Calculated properties

Be3Zn3S4Se2 in Cm (under uniaxial strain of -0.5% in the [001] direction) was studied in DFT-PBE, where its calculated electronic band gap equals 2.9 eV.
Ti2C in Fd-3m (+1% biaxial (001) strain at constant perpendicular cell length) was studied in DFT (LDA), where its calculated electronic band gap equals 0.0 eV.
Within DFT-PBE, Cu12Sn3Sb in Pmm2 is found to have a calculated electronic band gap of 0.0 eV.
beta-Ag2Se was studied in PW91, where its calculated electronic band gap equals 0.0 eV. Measurements on it find a band gap of 0.07 eV (approximate).
Within GLLB-SC, cubic CsSnBr3 in Pm-3m (biaxially strained by -0.5% in the (110) plane) is found to have a calculated electronic band gap of 1.1 eV.
Within vdW-DF-cx, CdTiO2Cl2 in Pmm2 is found to have a calculated electronic band gap of 2.1 eV.
InGa2P3 in R3 (pressurized to 3 GPa) was studied in TASK, where its calculated electronic band gap equals 2.0 eV.
Within DFT-PBE, TaNbV2N4 in Pm (-0.75% uniaxial strain along [100]) is found to have a calculated electronic band gap of 0.0 eV.
Within DFT-PBEsol, Co2PAs2Cl in P21 ([001]–[010] shear strain: +3.6%) is found to have a calculated electronic band gap of 0.0 eV.
AlCu in R-3m (-1.2% uniaxial strain along [0001]) was studied in DFT-PBEsol, where its calculated electronic band gap equals 0.0 eV. Measurements on unstrained AlCu (body-centered orthorhombic) find a band gap of 0 eV (metallic, no gap).
Zn2PH in P-6m2 (at 4 GPa) was studied in DFT-r2SCAN, where its calculated electronic band gap equals 0.0 eV.
Within DFT (LDA), BaCoPtAs2 in I-4m2 (remark: not the ground state) is found to have a calculated electronic band gap of 0.0 eV.
MoWCrN3 in P3m1 was studied in DFT (LDA), where its calculated electronic band gap equals 0.0 eV.
SnMgO2 in Aem2 was studied in HSE06@PBE, where its calculated electronic band gap equals 1.8 eV.
Within WC, Ga3AlN4 in P3m1 is found to have a calculated electronic band gap of 2.3 eV. As measured, Al0.25Ga0.75N (alloy) has an optical gap of 4.2 eV (film, nanostructure, 10 K, approximate absorption edge, waveguide layer in GaN quantum dot heterostructure, photoluminescence excitation).
Within HSE06@PBE, Cs6Se2ICl in P-6m2 is found to have a calculated electronic band gap of 2.6 eV.